Simulation summary

Q: What does PBEsol give for a (110)-oriented NbWC2 surface (P4/mmm) (slab thickness = 8.8 Å)?
A: The mean distance to the nearest neighbour is 2.126 Å, the distance between the film's outermost nuclei is 6.782 Å and the shortest distance between two atoms is 2.038 Å.

Task: estimate the r²SCAN result for a (100)-oriented Sn3Se2Te surface (Immm) (slab thickness = 4.4 Å).
Answer: mean distance to the nearest neighbour 2.791 Å, distance between the film's outermost nuclei 2.169 Å and shortest distance between two atoms 2.742 Å

Q: What does PBEsol give for a (11-20)-oriented In3PAsSb surface (P3m1) (slab thickness = 8.7 Å)?
A: The mean distance to the nearest neighbour is 2.611 Å, the distance between the film's outermost nuclei is 7.688 Å and the shortest distance between two atoms is 2.516 Å.

Task: estimate the PBEsol result for a (001)-oriented LiAgF4 surface (P21/c) (slab thickness = 4.0 Å).
Answer: mean distance to the nearest neighbour 1.870 Å, distance between the film's outermost nuclei 2.706 Å and shortest distance between two atoms 1.851 Å

Q: What does r²SCAN give for a (10-10)-oriented hcp strontium surface (P63/mmc) (slab thickness = 10.8 Å)?
A: The mean distance to the nearest neighbour is 4.222 Å, the distance between the film's outermost nuclei is 8.549 Å and the shortest distance between two atoms is 4.196 Å.

Task: estimate the PBEsol result for a (11-20)-oriented CuNiSeTe surface (R3m) (slab thickness = 3.7 Å).
Answer: mean distance to the nearest neighbour 2.345 Å, distance between the film's outermost nuclei 2.537 Å and shortest distance between two atoms 2.311 Å

Q: What does r²SCAN give for a (010)-oriented AlBN2 surface (Pmc21) (slab thickness = 20.1 Å)?
A: The mean distance to the nearest neighbour is 1.657 Å, the distance between the film's outermost nuclei is 18.14 Å and the shortest distance between two atoms is 1.557 Å.

Q: What does PBEsol give for a (100)-oriented cesium lead tribromide surface (I4/mcm) (slab thickness = 4.1 Å)?
A: The mean distance to the nearest neighbour is 3.027 Å, the distance between the film's outermost nuclei is 2.606 Å and the shortest distance between two atoms is 2.857 Å.